First-principles data

We ran DFT-r2SCAN on V₆NaO₁₅F in #38 and found that its net magnetic moment is 0.00 μB per atom.
When A15 vanadium-gallium (FM) is calculated with DFT-PBE, the net magnetic moment is 0.20 μB per atom.
We ran DFT-PBE on HfCoNiSi2 in I-4m2 and found that its net magnetic moment is 0.13 μB per atom.
When VTiI₆ in #162 (uniaxial strain ε = -0.5% along [0001]) is calculated with DFT-PBE, the net magnetic moment is 0.30 μB per atom.
When FeCo in #65 (uniaxial strain ε = -0.5% along [001]) is calculated with DFT-PBEsol (remark: doubtful), the net magnetic moment is 2.13 μB per atom. Experiment gives unstrained FeCo (phase not stated) a saturation moment per atom of 2.4 μB (293 K).
We ran DFT-HSE06 on AuCr2RuO4 in C2/m (remark: not the ground state) and found that its net magnetic moment is 1.05 μB per atom.
We ran rSCAN on NbCo in Pm-3m (+1% uniaxial strain along [111]) and found that its net magnetic moment is 0.00 μB per atom.
When full-Heusler MnCo₂Si (shear strain of +2.25% between the [110] and [001] directions) is calculated with DFT-PBEsol, the net magnetic moment is 1.25 μB per atom. In experiments on unstrained MnCo2Si (Fm-3m), the saturation moment per atom is 1.27 μB.
We ran DFT-r2SCAN on Ba4Ni2Ga2O9 in Fmmm and found that its net magnetic moment is 0.00 μB per atom.
When NiFeInO₄ in #160 is calculated with DFT-PBE (remark: doubtful), the net magnetic moment is 0.88 μB per atom. Measurements on NiFeInO4 (Fd-3m) find a saturation moment per atom of 0.357 μB (slowly cooled from 1400 C).
When Sr2ZnOsO6 in Fm-3m (on the lattice of Sr2CdOsO6) is calculated with DFT-PBEsol, the net magnetic moment is 0.20 μB per atom.
We ran LAK on Pb₂SbVO₆ in #38 (uniaxial strain ε = +1% along [010]) and found that its net magnetic moment is 0.17 μB per atom.